First-principles data

* a-SiCN:H with 39 at.% H (modeled as Si36N22C28H54), reaction Si-N + H2O → Si-OH + H-N of one molecule with one Si-N bond, at one 1.75 Å bond picked for a low transition state, with the attacked Si bonded to 1 H and 3 N, and the leaving N to 3 Si at angles of 113° and 122° to the bond, at the transition state: r2SCAN+rVV10 (remark: the glass is a bond-switching model; the highest of 2 saddles) attacked-Si Bader charge 2.99 e, Bader charge of the leaving nitrogen -2.18 e, partial charge (Bader) on the molecule's O -1.32 e, Bader effective charge of the H atom that undergoes transfer 0.55 e